First-principles data

ScRhGa5 (P4/mmm), neutral Rh vacancy, 28-atom cell | DFT (LDA) | mean density of states in a window of roughly ±0.4 eV centred on E_F: 0.355 states/eV per atom
ScRu2Ge2 (I4/mmm), neutral Ge interstitial, 25-atom cell, from the pure elements | PET-OMat-S (machine-learned potential) | defect formation enthalpy ΔH_f: 1.7 eV
Ga2AlTl3Se4Te2 (Cm) | rVV10 | heat of formation: -0.3 eV per atom
GaPd2SrSi (P4/nmm), neutral V_Pd center (4-fold site), 40-atom host supercell, chemical potentials taken from the elemental phases | r²SCAN+SOC (remark: doubtful: it includes the strain energy of another functional's geometry) | defect formation enthalpy ΔH_f: 2.0 eV
Ti2CeO6 (P-31m) | DFT-r2SCAN | computed minimum direct band gap: 1.874 eV [expt.: Ti2CeO6 (C2/m): band gap = 2.7 eV]
Cs4HF2Br (Pmmm) | PET-MAD-S 1.6 (machine-learned potential) | heat of formation: -2.0 eV per atom
Ge3SSeTe (Cm), (010) face, 7.9 Å slab | rev-vdW-DF2 | electron affinity: 4.3 eV
Sc5As2Se2 (Cmce), Y_Sc center (next to 4 As and 2 Se), 1 of 20 replaced | HISS | mean density of states in a window of roughly ±0.4 eV centred on E_F: 0.553 states/eV per atom
TiW7 (Im-3m), Zr substituting for Ti, 1 in 4 | r²SCAN+SOC | mean density of states in a window of roughly ±0.4 eV centred on E_F: 0.413 states/eV per atom
chalcopyrite CuGaSe2 (I-42d), V substituting for Ga, 1 in 8 | DFT-HSE06 | computed widest gap in the density of states around E_F: 1.631 eV | computed E_gap (HOMO-LUMO): 1.631 eV | total spin moment per cell: 2 μ_B | maximum atom-resolved spin moment: 1.983 μ_B [expt.: undoped CuGaSe2 (chalcopyrite, I-42d): band gap = 1.67 eV]
Ca2Pd6Ga (C2/m), Zn substituting for Pd (11-fold site), 1 in 24 | r²SCAN+SOC | mean density of states in a window of roughly ±0.4 eV centred on E_F: 0.332 states/eV per atom
ZnHgSe2, slab cut parallel to the (100) plane, approximately 11 Å in thickness, {10-10}-oriented with respect to the parent hexagonal axes | PBEsol+D3(BJ) | IP: 5.4 eV
CoFeTi2Sb2 (P-4m2) | DFT-PBEsol | mean density of states in a window of roughly ±0.4 eV centred on E_F: 1.011 states/eV per atom | spin polarization P close to the Fermi level: -24.75 % | maximum atom-resolved spin moment: 0.791 μ_B
SnY2Te4 (C2/m), (001) face, 6.8 Å slab | DFT-r2SCAN | nearest-neighbor distance averaged over all atoms: 2.914 Å | extent of the slab's atomic coordinates along the surface normal: 6.067 Å | shortest nearest-neighbor distance: 2.804 Å
CuIr (P4/nmm), (101) face, 10.1 Å slab | PET-OMat-S (machine-learned potential) | surface formation energy: 2.1 J/m^2
La2SeF2Cl2 (R-3m), sheet, 2 layers | r²SCAN+D3(BJ) | cleaving energy: 0.2 J/m^2
SnTl2F2Cl4 (C2/m), In_Tl center, 1 of 8 replaced | PBEsol0 | computed widest gap in the density of states around E_F: 4.139 eV | computed E_gap (HOMO-LUMO): 4.139 eV
Co3RbO6 (C2/m), (010) face, 8.4 Å slab | DFT-PBEsol | surface formation energy: 1.2 J/m^2
monteponite (CdO) | DFT-HSE06 | computed minimum direct band gap: 2.150 eV [expt.: smallest direct gap = 2.2 eV]
HgCs2ClBr3 (Immm) | DFT-r2SCAN | average volume per atom: 39 Å³ per atom
Ba2PtSi (Amm2), Cs substituting for Ba (next to 6 Ba, 3 Pt and 4 Si), 1 in 16 | DFT-r2SCAN | length of lattice vector a: 4.515 Å | unit-cell edge length b: 5.164 Å | cell length c: 10.86 Å | average distance from the dopant site to its 13 nearest neighbors: 3.813 Å | relative change in volume per atom: 0.814 %
CuLaCaTe3 (P21/m), (010) face, 6.4 Å slab | DFT-HSE06 | electron affinity: 3.5 eV
Sc2Cu2Bi (P4/mbm), neutral Cu vacancy, 30-atom cell | DFT-PBEsol | mean density of states in a window of roughly ±0.4 eV centred on E_F: 0.597 states/eV per atom
Mo5W3 (Pmm2), Cr_Mo center (site 4 of 5), 20% Cr substitution | mBEEF | mean density of states in a window of roughly ±0.4 eV centred on E_F: 0.550 states/eV per atom